r2SCAN meta-GGA gives PbBiO2I (P4/mmm) (temperature: 300, doping: 20) a complexity factor with 10²⁰ electrons per cm³ at 300 K of 0.7, a ratio of the best axis's peak power factor with electrons at 300 K to the worst axis's at that doping of 64.8, a complexity factor with 10²⁰ holes per cm³ at 300 K of 2.7 and a ratio of the best axis's peak power factor with holes at 300 K to the worst axis's at that doping of 384.4.